[r²SCAN+rVV10] hydrogenated amorphous SiCN with 21 atomic percent hydrogen (simulated as Si46N32C26H28), reaction Si-N + HCl → Si-Cl + H-N of one molecule with one Si-N bond, attack at Si bearing 1 H and 3 N, on one 1.79 Å bond picked for its low-lying product, the leaving N shared by 3 Si at 89° and 120° to the bond (remark: the glass is a bond-switching model; this glass's gap and easiest reactions may be those of defects): ΔZPE of the pre-reaction complex (vs. free molecule + bare glass) = 0.05 eV, ZPE(products) − ZPE(free reactant molecule) − ZPE(empty glass) = 0.16 eV
[HSE] O monovacancy near the interface of HfO2-capped, Ga-terminated GaAs(001), 2.3 Å into the amorphous HfO2 from interface 2, the lower cation-terminated (001) face of GaAs against HfO2, at a site bonded to 3 Hf (remark: one site in one model; one charge is only metastable; the defect moves or rebonds away from this site; not converged with the cell's size; a charge may be bound only by the small cell; a lower structure may be missing; this method missed its lab check): thermodynamic charge transition level ε(+2/+1) referenced to the GaAs valence band maximum = 2.53 eV, distance below the GaAs CBM of the Fermi level at which charge states +2 and +1 have equal formation energy = -1.28 eV, (+2/+1) charge transition level above the VBM of amorphous HfO2 = 4.71 eV, energy from the +2/+1 transition level up to the amorphous HfO2 CBM = 0.84 eV
[G0W0@ωB97X-D3(BJ)//ωB97X-D3(BJ)] gaseous SiF(NH2)2, name: diamidofluorosilicon (remark: not checked against measurements): ionization energy of occupied level 1, counted from the highest, degenerate levels grouped = 8.2 eV, ionization energy of occupied level 2, counted from the highest, degenerate levels grouped = 10.6 eV, ionization energy of occupied level 3, counted from the highest, degenerate levels grouped = 10.8 eV, ionization energy of occupied level 4, counted from the highest, degenerate levels grouped = 11.4 eV, ionization energy of occupied level 5, counted from the highest, degenerate levels grouped = 14.2 eV, ionization energy of occupied level 6, counted from the highest, degenerate levels grouped = 15.2 eV
[DD-PBE0 on HSE06 geometries] low quartz (silica), defect pair of a vacant Si site and a S-on-O substitution, charge +1, spin 1/2, about C1 symmetry, nucleus: S with 2 O at 1.57 to 1.59 Å, part of the defect and with the most spin (remark: this charge is never the stable one; the isotropic part lacks core polarization): A_iso(³³S) = 127 MHz, anisotropic ³³S hyperfine parameter b (A∥ = a + 2b) = 70.2 MHz
[PBEsol with a finer k-mesh on r²SCAN+rVV10 geometries] Pca2_1 Hf0.5Zr0.5O2(111) ferroelectric capacitor with Pt(111) electrodes under short-circuit boundary conditions, 6 cation planes thick, ordered alloy, fcc Pt strained to fit the film, abrupt single-domain model, polarization counted from cubic fluorite, with 1/2 H added for each outermost cation at its top interface, at the top electrode (remark: the same calculation in r2SCAN+rVV10 missed its lab check; an electrode reconstructed; includes any change in the interface's bonding): electron barrier change ΔΦn upon polarization switching (away from the electrode minus toward it) = -0.09 eV
[rev-vdW-DF2//r²SCAN+rVV10] amorphous ZrF4, reaction ZrBr* + 3 F* → Zr vacancy + ZrF3Br(g) at a top Zr atom (originally bonded to 6 F), 1.39 nm^2 surface supercell (remark: not checked against measurements; one site of one small amorphous model): etch product desorption energy = 2.35 eV
[r²SCAN] TiAlN2 (I41/amd, No. 141), vacancy-mediated migration of In, atomically ordered alloy, impurity substituting for nitrogen and paired with a vacant nitrogen site (remark: not checked against measurements; an upper bound; activation energies built on it missed their lab check): energy barrier for migration parallel to [010] = 3.62 eV, upper bound on the migration barrier for three-dimensional diffusion = 3.70 eV, highest saddle-point energy for solute jumps, relative to the most stable solute–vacancy pair = 1.89 eV
[r²SCAN] amorphous In-Ga-Zn-O (In:Ga:Zn = 2:3:1), O atom (bonded to 2 In and 1 Zn at 1.88 to 2.16 Å), quenched, defect-free, sample ID 5 (remark: such values missed their lab check; a learned potential made the glass): ¹⁷O QCC (C_Q) = 2.67 MHz, EFG asymmetry parameter η = 0.68
[rev-vdW-DF2] Si2H6 adsorbed on Cl-precovered Mo(321) with 7.2 Cl atoms per nm², cell cross-section 1.11 nm^2 (remark: the layer rearranges into a higher form than its reference, and a lower one may exist; an adsorbed state may be short-lived; it may split as it lands): net Bader charge of the adsorbate = -0.48 e, work function change upon adsorption, ΔΦ = -0.33 eV, harmonic ν_max of the adsorbate = 2169 cm⁻¹
[PBEsol on HSE06 geometries] aluminum nitride, defect pair of a Sc-on-Al substitution and a Li-on-Al substitution, charge -1, spin 1/2, about Cs symmetry, nucleus: Al with 4 N at 1.88 to 1.91 Å, 2.92 Å from the atom with the most spin: e²qQ/h of ²⁷Al = 2.03 MHz, Voronoi spin population of the atom = 0.000 electrons
[r²SCAN+rVV10//rev-vdW-DF2] the reaction SiH2Cl2* → SiHCl2* + H* on Ni/Si-terminated NiSi(111) precovered with 8.6 CO per nm², 1.16 nm² cell (remark: not checked against measurements; the surface itself rearranges; the layer rearranges into a higher form than its reference, and a lower one may exist): reaction energy E_rxn, non-interacting separate adsorbates = -0.05 eV
[r²SCAN on HSE06 geometries] monoclinic hafnium oxide, defect pair of a Zr-on-Hf substitution and a Mg-on-Hf substitution, charge -1, spin 1/2, about C1 symmetry, nucleus: Zr with 7 O at 1.97 to 2.32 Å, part of the defect, 4.33 Å from the atom with the most spin (remark: this charge is never the stable one; the isotropic part is numerically unsure by about 3 MHz; the isotropic part lacks core polarization; in a test radical the isotropic part was over 25% off the all-electron value): isotropic ⁹¹Zr HFCC = -0.78 MHz
[r²SCAN+rVV10] a shorted capacitor of polar (Pca21) ZrO2 (001) between Ti-ended TiN(111) electrodes, 8 cation planes thick, rock-salt TiN strained to fit the film, abrupt single-domain model, polarization counted from cubic fluorite, with 1/2 O removed and 1/2 F added for each outermost cation at its top interface (remark: not checked against measurements; a band edge is near the Fermi level in r2SCAN+rVV10, so carriers may spill into the film; electrons in the film probably pin an interface's barrier; such voltages were far off in lab checks, mostly with the wrong sign): Vbi at D = 0 (top electron barrier minus bottom) = 0.18 V
[HSE06 on r²SCAN geometries] amorphous In-Ga-Zn oxide (In:Ga:Zn = 10:1:1), O atom (bonded to 4 In at 2.10 to 2.37 Å), defect-free, quenched sample 7 (remark: such values missed their lab check; a learned potential made the glass): ¹⁷O QCC (C_Q) = 2.11 MHz
[r²SCAN+rVV10] bare Rh(111), band of the Rh-C stretch of CH3 bonded to Al and Rh (one mode per cell) at the reacting site before the step Cl* + AlMe2* → AlMe2Cl (earlier: AlMe2Cl monomer dissociates at its bond to Cl), 1.0 nm² cell (remark: such values missed their lab check in r2SCAN+rVV10): harmonic vibrational frequency = 441 cm⁻¹, harmonic vibrational frequency upon H-to-D isotopic substitution = 406 cm⁻¹
[transition-state theory on RPBE with PBEsol's prefactor] isolated Fe adatom at the B-type step (triangular microfacet) on Ti(0001) (remark: the same calculation in r2SCAN+rVV10 missed its lab check on barriers; the adatom is metastable, as it's lower once it enters or rearranges the surface; functionals disagree on its spin): terrace diffusion hop rate per path at 25 °C = 1.1e+10 s⁻¹, terrace diffusion hop rate per path at 100 °C = 3.2e+10 s⁻¹, terrace diffusion hop rate per path at 250 °C = 1.2e+11 s⁻¹